Simulation summary

Compound  Space group  Functional  Result
HgBiSbF8  Cm  DFT (r2SCAN)  ΔE_f -2.25 eV atom⁻¹
trigonal WVN  P3m1  hybrid DFT (HSE06)  DOS within ~0.2 eV of E_F 0.527 states/eV per atom; average band velocity magnitude at E_F 6.141 10⁵ m/s; modulus of rigidity (Hill average) 138.6 GPa; VRH-averaged elastic modulus E 363.1 GPa; elastic stiffness constant C11 517.5 GPa; elastic stiffness constant C12 173.8 GPa